adsorbate-free Ru(0001), C atom (bonded to 2 H, C and Si) of intact adsorbed (3-aminopropyl)triethoxysilane, θ = 0.63 nm⁻² | RPBE ΔSCF on r²SCAN+rVV10 geometries (remark: not checked against measurements) | core-level C 1s binding-energy shift (relative to C bonded to 2 H, C and Si in gaseous APTES, after adding the adsorbate-free surface's work function): -0.05 eV
gaseous Ge(OH)(iPr-amd), name: (N,N'-diisopropylacetamidinato)(hydroxo)germanium | B2GP-PLYP-D3(BJ)//ωB97X-D3(BJ) (remark: not checked against measurements; the ion is at best metastable) | E(neutral) − E(anion) at the rearranged anion geometry: 0.99 eV
amorphous SiO₂ slab bearing 4.1 OH per square nanometer of surface, band of the bend of OH bonded to Si (mixed with the Si-O stretch of OH bonded to Si; the lower in wavenumber of 2 such; one mode per cell) at the reacting site after the step O-H* + SiMe3(NMe2) → O-SiMe2(NMe2)* + CH4, 1.5 nm² per periodic cell | r²SCAN+rVV10 (remark: not checked against measurements; one small patch, and a learned potential made the glass; noisy force constants; the product may have lower forms) | surface-normal component of the infrared intensity per cell: 9.8 km/mol
shorted capacitor of tetragonal (P4mm) BaTiO₃ (001) on SrO-ended SrRuO₃(001) and under SrO-ended SrVO₃(001), 17 cation planes thick, ending in TiO2, cubic perovskite SrRuO3 and cubic perovskite SrVO3 strained to fit the film, abrupt single-domain model, polarized away from the top interface, reached by spontaneous reversal from the opposite polarity | r²SCAN+rVV10 (remark: not checked against measurements; sensitive to spin; a band edge is near the Fermi level in r2SCAN+rVV10, so carriers may spill into the film) | out-of-plane E-field in the film (negative if depolarizing): -1.1 MV/cm
a-Si:H (10% H, H₁₂Si₁₀₈ cell), one Xe atom, static geometry at the minimum-energy site of one simulation cell, centre 2.34 Å from the closest atom of the guest-free glass, closest contact Xe···H = 2.60 Å | r²SCAN+rVV10 (remark: a learned potential made the glass) | q_Bader(Xe): 0.03 e | maximum displacement magnitude among the glass matrix atoms: 0.30 angstrom | ΔE_strain of the amorphous host: 0.23 eV
hydroxylated m-ZrO₂(1̄11) at a bridging OH coverage of 4.5 nm⁻², F atom (bonded to Hf, and to Zr of the surface; one of 2 alike) of intact adsorbed HfF4, θ = 0.75 nm⁻² | HSE06 ΔSCF on r²SCAN+rVV10 geometries (remark: its lab check passed, but had no case like this; a bond of the surface opens) | binding energy E_b of the fluorine 1s level with respect to the vacuum level of the surface without adsorbates (calibrated to one measured line): 690.15 eV
first transition state for aqueous cleavage of the Ge-O bond in Ge(OGeH₃)₂(OH)-OGeH₃, a cluster model of GeO₂, by H₂O₂ with its O-O bond intact, 3 further explicit waters, etchant at 1 mol/L, associative path; at this point: Ge-O forms and 2 H transfers | ωB97M-V/SMD//B3LYP-D4 | bond order (Wiberg) of the Ge–O linkage to the departing fragment: 0.67 | IAO partial charge of the central Ge: 1.68 e | leaving O atom charge (IAO): -0.90 e | Wiberg bond index (WBI) for the incipient Ge–O bond: 0.42
single Y atom on freestanding monolayer 1H-MoTe₂ with a V_Mo defect | HSE06+rVV10 on r²SCAN+rVV10 geometries (remark: not checked against measurements; a trap on the path costs more to leave; leaving the opening costs more) | barrier to cross the sheet from its landing position: 0.28 eV